Computed values

* SnMoS4 (Cm, No. 8), +4.5% (100) biaxial strain, out-of-plane dimension fixed: rVV10 avg. NN distance r_NN 2.475 Å, smallest first-neighbour distance of molybdenum 2.336 Å, maximum distance from Mo to its first-shell neighbors 2.557 Å
* Zr4CuGaC2 (P-6m2, No. 187), in the unit cell of Ti4CuGaC2: DFT (r2SCAN) avg. NN distance r_NN 2.304 Å, mean bond length between the Zr site and its 3 nearest neighbours 2.183 Å